Simulation summary

r²SCAN+rVV10 gives O-covered Ta(110) at a coverage of 1.1 O atoms/nm², starting from the clean surface (0.92 nm² cell) (remark: from a provisional projection) an ICOHP(O-Ta), mean for added O bonded to 3 Ta of -4.77 eV and a mean oxygen–tantalum bond order (ICOBI) for added oxygen bound to 3 Ta of 0.59.
HSE06//r²SCAN+rVV10 predicts that a single Al adatom on monolayer h-BN under 3% of biaxial tension (remark: the same calculation in r2SCAN+rVV10 missed its lab check on barriers) has a ΔE_hop, easy direction of 0.029 eV.